First-principles data

r²SCAN predicts that Ba on the Si site in zirconium silicate (ZrSiO4) [I41/amd] has a local moment on the Ba atom (charge +1, in its PAW sphere) of 0.06 μB.